First-principles data

Ti4MnIr (P4/mmm, tetragonal) | DFT (PBEsol) | net magnetization 0.03 Bohr magnetons per atom